Computed values

Compound  Symmetry  Theory  Result
AgCuAl2O4  P-6m2  r2SCAN  formation energy -2.23 eV atom⁻¹
Hg(C₅H₃N₆)₂·2H₂O  P2₁/c  r2SCAN+rVV10  formation energy -0.01 eV atom⁻¹
ordered Hg₀.₇₅Zn₀.₂₅S  P-43m  HSE06 with spin-orbit coupling  ΔEg (smallest vertical gap minus band gap, HSE06 with SOC) 0.00 eV; Eg(HSE06) − Eg(HSE06+SOC) 0.01 eV
Gd2 O6 W1(120)  P2₁2₁2₁  HSE06, as a correction to r2SCAN+rVV10  HSE06 depth of the valence band maximum below the vacuum level 7.79 eV; HSE06 electron affinity of the most stable surface 2.84 eV